Computed values

CHC(O)CHCC(C)CC/Ru(10-11) adsorption system by rev-vdW-DF2 -> q_Bader(ads) -2.17 e, adsorbate-induced work function change, one adsorbate per 0.93 nm² -0.35 eV, highest-frequency harmonic mode of the adsorbate 3045 1/cm